According to DD-PBE0 on HSE06 geometries, Ca on Hf's site next to Nb on Hf's site in monoclinic HfO2 (P21/c) (charge -2, spin 1/2, about C1 symmetry, nucleus: O with 1 Nb at 2.03 Å and 2 Hf at 2.06 to 2.11 Å, 2.03 Å from the atom with the most spin) (remark: the sign means little, as η is near 1) has a ¹⁷O quadrupole coupling constant of 1.60 MHz.
According to r2SCAN+rVV10 on rescaled r2SCAN geometries, Cl trapped at a vacancy of Ti in TiSi2 (Cmcm) (remark: not checked against measurements) has a log10 of the vacancy-to-host-atom ratio at which half of the chlorine is trapped at 100 °C of -41.4, a log10 of the vacancy-to-host-atom ratio at which half of the chlorine is trapped at 400 °C of -23.4 and a log10 of the vacancy-to-host-atom ratio at which half of the chlorine is trapped at 800 °C of -15.1.
According to harmonic transition-state theory on optB88-vdW//rev-vdW-DF2, the reaction Rh(C2H4)2(Cp)* → Rh(C2H4)2* + (Cp)* on Rh(211) precovered with 7.9 NH per nm² (1.78 nm² cell) (remark: the same calculation in rev-vdW-DF2 missed its lab check on clean surfaces' barriers; any barrier to entering the layer is left out; may be too fast, as any rise to the separated fragments isn't counted) has a common logarithm of the reaction probability per surface collision from the gas phase at 300 °C, layer blocking not included of -7.3.
According to LAK ΔSCF on r2SCAN geometries, an O atom (neighbours Ga at 1.88 Å (which has 4 O), In at 2.22 Å (5 O), In at 2.26 Å (5 O); 3.93 Å from the defect) at an O vacancy holding one H (charge +1; as H on metal; the missing O was bonded to 4 In; nearest metals In at 2.0 Å, In at 2.3 Å, In at 2.4 Å, In at 2.5 Å and In at 3.3 Å) in amorphous In-Ga oxide (In:Ga = 2:1) (remark: not checked against measurements; a learned potential made the glass; includes a lasting rearrangement of the glass; without the cell's charged background, about 0.2 eV higher per unit of positive charge) has an O 1s core-level shift (CLS) from the mean O binding energy in the pristine film of -0.28 eV.
At the r2SCAN level, Au migration by the vacancy mechanism in NbC (Fm-3m) (on Nb's site, paired with a vacancy of Nb) (remark: not checked against measurements; the host rearranges differently round the pair and the lone vacancy) shows an Eb(solute–vacancy), with Eb > 0 for attraction of 1.09 eV.
At the PBEsol level, Sc/W co-substituted Pca2₁ ZrO2 (Sc on 12.5% of cation sites, W on 6.25% of cation sites) (stress-free, Zr26Sc4W2O64 SQS supercell, one configuration) shows an orientationally averaged static dielectric constant, clamped cell of 27.5, a static dielectric tensor component ε11 at fixed strain, with 1 along the long axis a of 22.9, a static dielectric constant along b at fixed strain of 30.3 and a static relative permittivity εr along the polar c-axis at constant strain of 29.4.
According to ωB97M-V//ωB97X-D3(BJ), the gas-phase ligand exchange Ir(Me-amd)(CO)2 + AlCl3 → IrCl(CO)2 + Al(Me-amd)Cl2 (Me-amd: N,N'-dimethylacetamidinate) has a κ_Eckart (highest TS, 100 °C) of 1, a κ_Eckart (highest TS, 200 °C) of 1, a κ_Eckart (highest TS, 300 °C) of 1 and a κ_Eckart (highest TS, 400 °C) of 1.
At the r2SCAN level, Sc on Y's site in cubic Y2O3 (Ia-3) (in its lowest form at each charge) (remark: not checked against measurements) shows a V_rel (q = 0) of -8.0 Å3, a dE_f/dε for biaxial strain in the (001) plane, tension positive, q = 0 of 74 meV/%, a lowest slope of formation energy vs. tensile strain among defect orientations, uniaxial stress along [110], charge 0 of 21 meV/% and a highest slope of formation energy vs. tensile strain among defect orientations, uniaxial stress along [110], charge 0 of 38 meV/%.
At the DD-PBE0 on HSE06 geometries level, Ti substituting for Zr (Ti(Zr)) in monoclinic ZrO2 (P2_1/c) (charge -1, spin 1/2, about C1 symmetry, nucleus: Zr with 7 O at 2.06 to 2.29 Å, 3.43 Å from the atom with the most spin) (remark: not checked against measurements) shows a ⁹¹Zr quadrupole coupling constant CQ of -20.4 MHz.
At the LAK on r2SCAN geometries level, a Ga atom (neighbours O at 1.82, 1.82, 1.88 and 1.88 Å; nearest metal Ga at 3.03 Å; 3.62 Å from the defect) at an O vacancy holding two H (charge +1; as two H on metals; the missing O was bonded to 2 Ga and 1 Zn; nearest metals Ga at 1.8 Å, Ga at 2.2 Å, Zn at 2.3 Å, Ga at 2.9 Å and Ga at 3.2 Å) in a-GaZnO (Ga:Zn = 5:1) (remark: a learned potential made the glass; the structure isn't a minimum in HSE06; the isotropic part lacks core polarization; this form is never the stable one in HSE06) shows an isotropic average Tr(A)/3 of the ⁶⁹Ga hyperfine tensor of -11.0 MHz, a smallest-magnitude ⁶⁹Ga A-tensor principal value of -10.1 MHz, a gallium-69 principal hyperfine parameter A of intermediate magnitude of -11.1 MHz and a largest-magnitude principal component of the gallium-69 hyperfine interaction of -11.8 MHz.
At the r2SCAN+rVV10 level, the reaction O(g) → O(surface) on initially bare 4H-SiC(11-20), after adsorbing 14.9 O per nm² (1.07 nm² cell) (remark: this method missed its lab check on metals; a lower structure may exist; a rebuilt layer, which a real surface needn't reach) shows a mean reaction energy between zero coverage and this coverage of -6.81 eV.
At the r2SCAN on HSE06 geometries level, Bi substituting for Zn (Bi(Zn)) in wurtzite ZnO (P6_3mc) (charge +2, spin 1/2, about C3v symmetry, nucleus: O with 3 Zn at 2.06 to 2.07 Å and 1 Bi at 2.11 Å, 3.38 Å from the atom with the most spin) (remark: in a test radical the isotropic part was over 25% off the all-electron value) shows a ¹⁷O isotropic hyperfine coupling constant of -59.4 MHz and an anisotropic ¹⁷O hyperfine coupling constant b (A∥ = a + 2b) of -25.4 MHz.
At the HSE06 on r2SCAN geometries level, a Ga atom (bonded to 4 O; 2.85 Å from the defect) at an O vacancy holding one H (charge +1; as H on metal; the missing O was bonded to 2 Ga and 1 Zn; nearest metals Ga at 1.8 Å, Zn at 2.1 Å, Ga at 2.8 Å, Zn at 2.9 Å and Ga at 3.2 Å) in amorphous Ga-Zn oxide (Ga:Zn = 1:1) (remark: such values missed their lab check; a learned potential made the glass; the sign means little, as η is near 1) shows a C_Q(⁷¹Ga) of -26.6 MHz.
According to harmonic transition-state theory on rev-vdW-DF2, the reaction AlH2(dmap)* → AlH2* + dmap* on Al-terminated Ni2Al3(10-11) (dmap: 1-dimethylamino-2-propoxide) (remark: this method missed its lab check on barriers; the surface itself rearranges; the barrier may be too low, as DFT didn't follow the whole path; DFT didn't follow the whole path) has a log10 k_fwd (s⁻¹) at 200 °C of -1.3, a log10 k_fwd (s⁻¹) at 300 °C of 1.2, a log10 k_fwd (s⁻¹) at 400 °C of 3.0, a 300 °C reverse rate constant per site at unit coverages, log10(k/s⁻¹) of 1.7 and a log10 of the probability of reaction per surface impingement from the gas at 300 °C of 0.0.
According to r2SCAN molecular dynamics, a recoiling O atom in InGaZnO4 (layered Ga/Zn-ordered phase, axes b < a < c, first shell 2 Ga and 2 Zn, N = 182, 0 K, initial velocity along [0.08 1 0.03], 40° from the nearest neighbour bond, O atom 3.2 Å along the track at 0.6 Å impact parameter) (remark: may be off, as a trajectory didn't conserve energy well) has a maximum kinetic energy of any atom other than the PKA at a recoil energy of 15.7 eV of 1.5 eV and a maximum kinetic energy of any atom other than the PKA at a recoil energy of 17.2 eV of 1.8 eV.
At the r2SCAN+rVV10 level, Sr4Zr3O10 (Ruddlesden-Popper) (epitaxial (001) film at +2% misfit strain, P21/c symmetry, axes referred to the undistorted Ruddlesden-Popper cell, a ≤ b) (remark: not checked against measurements; the Ruddlesden-Popper cell can't hold tilts that may lower it) shows a cell parameter a of 4.189 Å, a b of 4.189 Å, a c of 28.629 Å, a cell volume per formula unit of 251.17 Å3, an average bond angle at the anions bridging octahedra of 158.3 ° and a maximum absolute deviation of the lattice angles α, β, γ from 90° of 0.3 °.